Q: What does r2SCAN+rVV10 give for a surface Si atom (bonded to 3 Si, and to N of the adsorbate; 1.7 Å below the adsorbate-free surface's top heavy atom) beside reacted Zr(NMe2)4 (split into C6H18ClN3Zr (with Cl from the slab, with no bond to the surface) and C2H6N (on Si)) on Cl-terminated Si(100)-(2×1) (one Cl per dimer atom) (θ = 0.85 nm⁻²) (remark: other products may be lower)?
A: The minimum Si–Si bond length is 2.39 Å, the upper end of the Si–Si bond-length range is 2.45 Å and the distance from surface Si to the bonded N atom of the adsorbate is 1.82 Å.